| compound | symmetry | system | method | remark | result |
|---|---|---|---|---|---|
| pristine RuAl(110) | - | Cl atom (bonded to Si) of intact adsorbed SiHCl3, surface concentration Γ = 1.00 nm⁻² | RPBE ΔSCF on r2SCAN+rVV10 geometries | its lab check passed, but had no case like this; at best metastable, as a reacted form is lower; the hole is probably overscreened in this small cell; a charge-transfer final state, so the main line may lie higher | Cl 2p3/2 XPS peak position on a Fermi-referenced binding-energy scale calibrated with one measured line 200.69 eV |
| TiSi2 | Fddd | Mo on Si's site, with a the shortest axis and c the longest | DFT (r2SCAN) | - | defect relaxation volume (192-site supercell) 5.6 Å^3; shortest defect–Ti distance 2.57 Å; off-centre displacement of the Mo defect atom from its site 0.26 Å; net atomic charge of the Mo defect atom from Bader analysis -0.15 e |